## SnGeS$_3$ (P2$_1$/c, #14)
r²SCAN+rVV10 results
energy to create one sulfur vacancy on a crystal facet: 1.61 eV

## TiS$_3$ (P2$_1$/m, #11)
r²SCAN+rVV10 results
energy to create one sulfur vacancy on a crystal facet: 0.35 eV

## ZnIn2S4 (R3m)
r²SCAN+rVV10 results
energy to create one sulfur vacancy on a crystal facet: 1.26 eV

## SbS$_2$ (C2/m, #12)
r²SCAN+D4 results
energy to create one sulfur vacancy on a crystal facet: 0.16 eV